Within HSE06 hybrid DFT, Ir_Al in wurtzite aluminum nitride (charge -2, spin 1, about C3v symmetry, nucleus: Al with 4 N at 1.84 to 1.92 Å, 2.76 Å from the atom with the most spin, mean of 3 alike) (remark: the isotropic part lacks core polarization) is found to have an aluminum-27 A-tensor principal value closest to zero of 0.18 MHz, an intermediate-magnitude principal component of A(²⁷Al) of -1.15 MHz and a largest-magnitude principal value of the ²⁷Al hyperfine tensor of -2.10 MHz.

Within HSE06 hybrid DFT, C on O's site next to Ga on Al's site in alpha-Al2O3 (R-3c) (charge -1, spin 1/2, about C1 symmetry, nucleus: Al with 5 O at 1.87 to 2.08 Å and 1 C at 1.97 Å, 1.97 Å from the atom with the most spin) (remark: the isotropic part lacks core polarization) is found to have an aluminum-27 A-tensor principal value closest to zero of 71.3 MHz, an intermediate-magnitude principal component of A(²⁷Al) of 71.6 MHz and a largest-magnitude principal value of the ²⁷Al hyperfine tensor of 95.7 MHz.

Within HSE06 hybrid DFT, Al_Hf–V_O in hafnium oxide (HfO₂) (Pca2₁) (charge +2, spin 1/2, on the O site with 4 Hf at a mean 2.18 Å, about C1 symmetry, nucleus: Al with 6 O at 1.92 to 1.96 Å, part of the defect, 1.93 Å from the atom with the most spin) (remark: the electron may be partly the host's own; the isotropic part lacks core polarization) is found to have an aluminum-27 A-tensor principal value closest to zero of -24.9 MHz, an intermediate-magnitude principal component of A(²⁷Al) of -27.6 MHz and a largest-magnitude principal value of the ²⁷Al hyperfine tensor of -28.0 MHz.